Calculated properties

compound; space group; system; theory; volume [Å³/atom]
Sn3TiMg2O10; Cm; +1.5% biaxial strain parallel to (001); MACE-MPA-0 (machine-learned potential); 13.3
HfCsF3; Pm-3m; -; DFT (LDA); 16.1
ordered Ge1.5Si1.5N4; Imm2; -; PET-OMAD-S (machine-learned potential); 9.1
CoFeB; Fmmm; -; DFT-PBEsol; 8.5